NiAg2W (#47); hybrid DFT (HSE06); computed energy gap 0.00 eV